First-principles data

## fluorite-type AuGa2
DFT (PBEsol) results
compression modulus: 88 GPa